Calculated properties

- HfZrS<sub>4</sub> (P2/m, no. 10): rev-vdW-DF2 energy of mixing from HfS2 and ZrS2 in the R-3m structure 0.777 meV/atom
- HfZr<sub>3</sub>S<sub>8</sub> (R-3m, no. 166): vdW-DF3-opt1 (remark: doubtful: it includes the strain energy of another functional's geometry) energy of mixing from HfS2 and ZrS2 in the R-3m structure 0.458 meV/atom